crystal & system & functional & remark & ε_vert(+1 → 0) − E_VBM(orthorhombic Hf0.5Zr0.5O2) [eV] & Franck-Condon relaxation energy in charge state 0 after the vertical transition from +1 [eV] & ε_vert(0 → +1) − E_VBM(orthorhombic Hf0.5Zr0.5O2) [eV] & Franck-Condon relaxation energy in charge state +1 after the vertical transition from 0 [eV] & mass-weighted structural difference between the equilibrium geometries in charge states +1 and 0 [amu^½ Å] \\
\hline
an O vacancy near the interface of orthorhombic Hf0.5Zr0.5O2(100) on amorphous Al2O3 & 1.3 Å into the amorphous Al2O3 from interface 1, at a site bonded to 3 Al & HSE06 & one site in one model; a metastable level; this method missed its lab check; includes rebonding & 5.13 & 1.80 & 1.39 & 1.94 & 6.6 \\